## In4Al2NP5 (#6), Sn(P) defect (site 4 of 5), 1 in 10
vdW-DF-cx results
remark: doubtful: the moment doesn't fit the electron count, so bands are partly filled on this k-mesh
calculated gap between filled and empty levels: 0.000 eV

## SrAuBiSe3 (#11), Vac(Bi) (q = 0) defect, 24-atom cell
r2SCAN results
calculated gap between filled and empty levels: 0.000 eV

## ZrPdSi (#62), Sn(Pd) defect, 1 in 8
HSE06 results
calculated gap between filled and empty levels: 0.000 eV

## scheelite-type CaWO4, Rh(W) defect, 12.5% Rh
PBEsol0 results
calculated gap between filled and empty levels: 2.498 eV
net spin moment of the cell: 1 μB
largest spin moment on one atom: 0.394 μB

## Cd5Zn3S6Te2 (#160)
optPBE-vdW results
calculated gap between filled and empty levels: 0.000 eV

## perovskite ScVO3, Va(V) (q = 0) defect, 40-atom cell
r2SCAN results
calculated gap between filled and empty levels: 0.094 eV

## Sc3In3TiSe8 (R-3m)
AM05 results
calculated gap between filled and empty levels: 0.000 eV

## CdHgSSe (#8), Bi(S) defect (site 1 of 4), 1 in 8
PBEsol results
calculated gap between filled and empty levels: 0.000 eV